First-principles data

According to WC, TlInCuCl2Br2 (space group Cmcm) has an electronic density of states near the Fermi level (within about 0.4 eV) of 0.439 states/eV per atom.
According to DFT-r2SCAN, vanadium(III) fluoride (VF3) (space group Pm-3m) (parallel spin alignment) has an electronic density of states near the Fermi level (within about 0.4 eV) of 0.606 states/eV per atom, a spin polarisation near the Fermi level of 100 % and a largest on-site spin moment of 1.543 μ_B.
According to DFT-r2SCAN, ordered Ni3In0.5Al0.25Ga0.25 (space group I4/mmm) has an electronic density of states near the Fermi level (within about 0.4 eV) of 0.701 states/eV per atom, a spin polarisation near the Fermi level of -48.71 % and a largest on-site spin moment of 0.436 μ_B.
At the DFT-PBEsol level, Ir3Fe (space group Cmcm) (+1% biaxial strain in the (001) plane) shows an electronic density of states near the Fermi level (within about 0.4 eV) of 1.072 states/eV per atom, a largest on-site spin moment of 2.372 μ_B, an energy relative to the unstrained structure of 4.501 meV atom⁻¹ and a half-trace of the in-plane stress tensor (compression negative) of 5.525 GPa.
At the DFT-PBEsol level, Ga4As3Bi (space group Amm2) (Imm2 atomic arrangement) shows an electronic density of states near the Fermi level (within about 0.4 eV) of 0.061 states/eV per atom and an energy relative to the ordered Amm2 structure of 0.000 meV atom⁻¹.
According to DFT-HSE06, Nb2Sn3SSe9 (space group P3m1) has an electronic density of states near the Fermi level (within about 0.4 eV) of 0.189 states/eV per atom.
At the TM level, Hf3VSe7Te (space group P3m1) shows an electronic density of states near the Fermi level (within about 0.4 eV) of 0.282 states/eV per atom, a spin polarisation near the Fermi level of 54.83 % and a largest on-site spin moment of 1.357 μ_B.
At the GAM level, MgNi2O5 (space group Cmcm) (FM) shows an electronic density of states near the Fermi level (within about 0.4 eV) of 0.491 states/eV per atom, a spin polarisation near the Fermi level of -31.92 % and a largest on-site spin moment of 0.974 μ_B.
According to DFT-HSE06, MnFePtCo (space group Imm2) (under uniaxial strain of -1.2% in the [100] direction) (remark: doubtful: it relaxed to a cell whose proportions differ from the given one's by over 8%) has an electronic density of states near the Fermi level (within about 0.4 eV) of 0.351 states/eV per atom, a largest on-site spin moment of 4.262 μ_B and a uniaxial normal stress (compression negative) of -2.880 GPa.
According to r2SCAN+rVV10, CrCoPt6 (space group P4mm) ((001)-plane biaxial strain: +2%, cell clamped out of plane) has an electronic density of states near the Fermi level (within about 0.4 eV) of 1.022 states/eV per atom and a largest on-site spin moment of 3.339 μ_B.
According to rSCAN, V4Ru8Ga3Si (space group Pmmm) (under uniaxial strain of -3% in the [010] direction) has an electronic density of states near the Fermi level (within about 0.4 eV) of 0.504 states/eV per atom.
According to PBEsol+SOC, MoVTe4 (space group P-3m1) (+1% biaxial strain parallel to (0001)) has an electronic density of states near the Fermi level (within about 0.4 eV) of 0.357 states/eV per atom, a largest on-site spin moment of 0.928 μ_B and a maximum absolute m_orb over all atomic sites of 0.001 μ_B.
At the DFT-HSE06 level, FeCo9Pt2 (space group P3m1) (remark: doubtful: the cells may be in different spin or electronic states, so their differences needn't come from the stated change) shows an electronic density of states near the Fermi level (within about 0.4 eV) of 0.352 states/eV per atom, a spin polarisation near the Fermi level of -35.98 % and a largest on-site spin moment of 3.118 μ_B.
At the DFT-r2SCAN level, Ni7CuIn4 (space group P-6m2) shows an electronic density of states near the Fermi level (within about 0.4 eV) of 0.663 states/eV per atom.
At the MS1 level, NbSn2PtSe8 (space group P2/m) shows an electronic density of states near the Fermi level (within about 0.4 eV) of 0.293 states/eV per atom.
According to r2SCAN+D3(BJ), HfSbTe4 (space group C2/m) (C2/m-ordered, unlike-pair fraction 67%) has an electronic density of states near the Fermi level (within about 0.4 eV) of 0.420 states/eV per atom.
At the r2SCAN+D3(BJ) level, Ti2Pt3S3Se7 (space group P3m1) (+5.4% shear strain between [11-20] and [1-100]) shows an electronic density of states near the Fermi level (within about 0.4 eV) of 0.222 states/eV per atom, an energy relative to the unstrained structure of 10.12 meV atom⁻¹ and a shearing stress (τ) of 2.879 GPa.
At the DFT-PBEsol level, niobium monocarbide (NbC) (space group P63/mmc) shows an electronic density of states near the Fermi level (within about 0.4 eV) of 0.383 states/eV per atom, a Voigt–Reuss–Hill shear modulus of 176.7 GPa, an E_Hill of 447.6 GPa, an energy difference ΔE vs. the rock salt (B1) structure of 16.04 meV atom⁻¹, a Hill-averaged Poisson ratio of 0.267 and a speed of sound (longitudinal, polycrystalline) of 8.371 km s⁻¹. Measurements on NbC (B1, Fm-3m) find a shear modulus of 188 GPa (300 K). Measurements on NbC (Fm-3m) find a Young's modulus of 580 GPa and a Poisson's ratio of 0.227.
According to DFT-PBEsol, TiFe6Ge4Si2 (space group P6/mmm) (under uniaxial strain of -1.5% in the [1-100] direction) (remark: doubtful) has an electronic density of states near the Fermi level (within about 0.4 eV) of 0.915 states/eV per atom, a largest on-site spin moment of 1.451 μ_B, an energy relative to the unstrained structure of 2.397 meV atom⁻¹ and a uniaxial normal stress (compression negative) of -4.256 GPa.
According to DFT-PBEsol, CoPd2Ni9 (space group I4/mmm) (I4/mmm-ordered, unlike-pair fraction 56%) has an electronic density of states near the Fermi level (within about 0.4 eV) of 1.431 states/eV per atom, a spin polarisation near the Fermi level of -63.71 %, a largest on-site spin moment of 1.796 μ_B and an energy relative to the ordered P4/mmm structure of 3.989 meV atom⁻¹.
According to BEEF-vdW, Ag13In3 (space group Amm2) (+1% uniaxial strain along [100]) has an electronic density of states near the Fermi level (within about 0.4 eV) of 0.311 states/eV per atom, an energy relative to the unstrained structure of 0.219 meV atom⁻¹ and a uniaxial normal stress (compression negative) of 0.242 GPa.
According to optPBE-vdW, Ta2MnAu9 (space group P4/mmm) has an electronic density of states near the Fermi level (within about 0.4 eV) of 1.149 states/eV per atom, a spin polarisation near the Fermi level of -15.14 % and a largest on-site spin moment of 4.144 μ_B.
At the DFT-PBEsol level, Fe9CoPt2 (space group C2/m) (+3% biaxial strain parallel to (001)) shows an electronic density of states near the Fermi level (within about 0.4 eV) of 0.836 states/eV per atom, a spin polarisation near the Fermi level of -52.69 %, a largest on-site spin moment of 2.767 μ_B, an energy relative to the unstrained structure of 22.61 meV atom⁻¹ and a half-trace of the in-plane stress tensor (compression negative) of 9.258 GPa.
At the DFT-HSE06 level, Pd9AgBi2 (space group P4/mmm) (at 2 GPa) shows an electronic density of states near the Fermi level (within about 0.4 eV) of 0.373 states/eV per atom.